DFT results

According to transition-state theory on rev-vdW-DF2//r2SCAN+rVV10, the reaction Mo(NMe2)4 → C8H23MoN4* + H* (by C-H scission; Mo(NMe2)4 = tetrakis(dimethylamido)molybdenum) at a full inhibitor layer of aniline (bound by aniline → C6H6N* + ½ H2; 2.7 per nm²) on clean W(110) (1.48 nm² supercell, gas pressure 10 Pa) (remark: not checked against measurements; assumes that the H is carried off; the inhibitors move aside, over an unknown barrier; with estimated vibrations) has a log10 of the net rate per site in s⁻¹ at 150 °C, ignoring competing reactions of -10.0, a log10 of the net rate per site in s⁻¹ at 250 °C, ignoring competing reactions of -9.3 and a log10 of the net rate per site in s⁻¹ at 350 °C, ignoring competing reactions of -8.8.